DFT results

Within transition-state theory on HSE06-D3(BJ)//r2SCAN+rVV10, the reaction O-WCl4* + AlEt3 → O-WEtCl3* + AlEt2Cl (ligand swap with a co-reactant; following O-H* + WCl5 → O-WCl4* + HCl; the grafted W is bonded to one O and one OH of the surface) on α-cristobalite SiO2(101) with 4.9 Q3 silanols (single Si-OH) per nm² (surface cell area 1.63 nm²) (remark: not checked against measurements; a lower path may exist; the products lie above the transition state) is found to have a base-10 logarithm of the rate constant (s⁻¹) at 100 °C, with the adsorbed state as the initial state of 10.3, a base-10 logarithm of the rate constant (s⁻¹) at 200 °C, with the adsorbed state as the initial state of 10.7, a base-10 logarithm of the rate constant (s⁻¹) at 300 °C, with the adsorbed state as the initial state of 10.9 and a base-10 logarithm of the rate constant (s⁻¹) at 400 °C, with the adsorbed state as the initial state of 11.1.
The reaction O-H* + O-Zr(NMe2)3* → (O)2Zr(NMe2)2* + HNMe2 (later ligand exchange; following O-H* + Zr(NMe2)4 → O-Zr(NMe2)3* + HNMe2; the grafted Zr is bonded to two O of the surface) on hydroxylated monoclinic HfO2(-111), with 2.3 terminal OH and 2.3 bridging OH per nm² (1.31 nm² cell) was studied in transition-state theory on HSE06-D3(BJ)//r2SCAN+rVV10 (remark: r2SCAN+rVV10 missed its lab check on barriers; the products lie above the transition state), where its lg(k/s⁻¹) at 100 °C equals -3.7, its lg(k/s⁻¹) at 200 °C equals -0.4, its lg(k/s⁻¹) at 300 °C equals 1.8 and its lg(k/s⁻¹) at 400 °C equals 3.4.
Within transition-state theory on rev-vdW-DF2//r2SCAN+rVV10, the reaction N-H* + N-Si(NH2)3* → (N)2Si(NH2)2* + NH3 (condensation; following N-H* + SiCl4 → N-SiCl3* + HCl and then N-SiCl3* + NH3 → N-SiCl2(NH2)* + HCl and then N-SiCl2(NH2)* + NH3 → N-SiCl(NH2)2* + HCl and then N-SiCl(NH2)2* + NH3 → N-Si(NH2)3* + HCl; the grafted Si is bonded to one NH of the surface) on β-Si3N4(0001) with 6.0 NH2 and 6.0 NH per nm² (1.50 nm² cell) (remark: not checked against measurements; a higher saddle may lie on the way) is found to have a log₁₀[k(100 °C)/s⁻¹] for the barrier-crossing step of -15.5, a log₁₀[k(200 °C)/s⁻¹] for the barrier-crossing step of -9.8, a log₁₀[k(300 °C)/s⁻¹] for the barrier-crossing step of -6.1 and a log₁₀[k(400 °C)/s⁻¹] for the barrier-crossing step of -3.5.
Within transition-state theory on HSE06-D3(BJ)//r2SCAN+rVV10, the reaction SiH3CH3(g) → SiH2CH3* + H* (dissociative adsorption) at the two atoms of one dimer (bare Si and bare Si) on clean silicon (001) 2×1 surface under an equibiaxial in-plane strain of +1.5% (surface cell area 2.44 nm²) (remark: r2SCAN+rVV10 missed its lab check on barriers) is found to have a base-10 logarithm of the rate constant (s⁻¹) at 400 °C, with the adsorbed state as the initial state of 9.8 and a base-10 logarithm of the rate constant (s⁻¹) at 600 °C, with the adsorbed state as the initial state of 10.3.
The reaction SnCl2(g) → SnCl2* (addition to dangling bonds; the Sn atom bridges the two sites) at neighbouring atoms of two dimers in one row (bare Ge and bare Ge) on clean Ge(001) 2×1 (surface cell area 2.56 nm²) was studied in transition-state theory on rev-vdW-DF2//r2SCAN+rVV10 (remark: r2SCAN+rVV10 missed its lab check on barriers; a barrierless path may exist; a lower path may exist; the saddle may be that of another motion), where its base-10 logarithm of the rate constant (s⁻¹) at 300 °C, with the adsorbed state as the initial state equals 8.7, its base-10 logarithm of the rate constant (s⁻¹) at 400 °C, with the adsorbed state as the initial state equals 9.3 and its base-10 logarithm of the rate constant (s⁻¹) at 500 °C, with the adsorbed state as the initial state equals 9.8.
Within transition-state theory on r2SCAN+rVV10, the reaction PH3(g) → PH2* + H* (dissociative adsorption) at neighbouring atoms of two dimers in one row (bare Ge and bare Ge) on clean Si(001) 2×1 (surface cell area 2.36 nm²) (remark: this method missed its lab check on barriers; a state with two lone dangling bonds may have a lower, spin-polarized form; the adsorbed state is at another site) is found to have a base-10 logarithm of the rate constant (s⁻¹) at 400 °C, with the adsorbed state as the initial state of 6.8, a base-10 logarithm of the rate constant (s⁻¹) at 600 °C, with the adsorbed state as the initial state of 8.1, a base-10 logarithm of the rate constant (s⁻¹) at 800 °C, with the adsorbed state as the initial state of 8.9 and a base-10 logarithm of the rate constant (s⁻¹) at 1000 °C, with the adsorbed state as the initial state of 9.5.